Within HSE06, the Zn_Sn–Sb_Sn center in rutile tin dioxide (charge 0, spin 1/2, about Cs symmetry, nucleus: Sn with 6 O at 2.01 to 2.08 Å, 4.69 Å from the atom with the most spin) (remark: the isotropic part lacks core polarization) is found to have an a_iso(¹¹⁹Sn) of 15.7 MHz and an axial component b of the tin-119 hyperfine tensor (A∥ = A_iso + 2b) of 0.35 MHz.